First-principles data

| compound | symmetry | system | functional | remark | result |
|---|---|---|---|---|---|
| gas-phase reaction InH2(NCO) → InH + HNCO | - | - | PBE0-D3(BJ) | - | magnitude of the transition state's imaginary frequency 1253 cm-1; In-H distance in the transition state (breaking bond) 1.764 Å; In-N distance in the transition state (breaking bond) 2.351 Å; N-H distance in the transition state (forming bond) 1.526 Å |
| gas-phase dissociative ionization e⁻ + Al(tBu)2 → Al(tBu)⁺ + tBu + 2 e⁻ | - | - | PBE0-D3(BJ)//ωB97X-D3(BJ) | not checked against measurements | thermochemical threshold energy at 0 K 8.17 eV |
| Rh_2 cluster on monolayer MoS2 | - | lowest-energy isomer identified, without surface reaction | HSE06+D3(BJ)//r2SCAN+rVV10 | the same calculation in r2SCAN+rVV10 missed its lab check | binding energy per atom against isolated adatoms (positive if bound) 0.26 eV; energy to detach one atom as an isolated adatom 0.52 eV; binding energy per atom against free atoms (positive if bound) 2.98 eV |
| monoclinic HfO2 | P2_1/c, No. 14 | N_O–Al_Hf center, ground-state configuration in each charge state | DD-r2SCAN | the supercell may bias an open shell's anisotropy; not checked against measurements | slope of the formation energy with tensile biaxial strain in the (001) plane (charge +3, Fermi level at the valence band top) -66 meV/%; slope of the formation energy with tensile strain under uniaxial stress along [100] (charge +3, Fermi level at the valence band top) 40 meV/% |